We ran r²SCAN+rVV10 on a (101) slab of tetragonal Ag₂MgGeS₄ [No. 82] and found that its specific surface energy is 0.59 J m-2.

We ran HSE06 on V2GaN [P63/mmc] and found that its calculated Eg is 0.00 eV.

We ran r2SCAN on a (211) slab of cubic NaB₆ [No. 221] and found that its work function is 4.41 eV.

When tetragonal Ag₂BeSiTe₄ [No. 82] is calculated with r2SCAN, the mean atomic volume is 28.1 Å^3/atom.

When a (101̄10) slab of rhombohedral Pb₄SnTeS₄ [No. 160] (against: TiO2) is calculated with r²SCAN+rVV10, the IE (semilocal DFT) is 3.96 eV and the χ (semilocal DFT) is 3.68 eV.

We ran r2SCAN on orthorhombic TbFe₆Sn₆ [No. 63] and found that its G-modulus is 66 GPa and its elastic modulus (E) is 163 GPa.

We ran r2SCAN on monoclinic HfVO₄ [No. 12] and found that its mass per unit volume is 6.27 g/cm^3, its energy relative to competing phases is 59 meV per atom and its crystal binding energy relative to isolated atoms is 6.89 eV/atom.

When cubic Pr₂Pd₂₁P₆ [No. 225] is calculated with r2SCAN, the mean atomic volume is 15.6 Å^3/atom.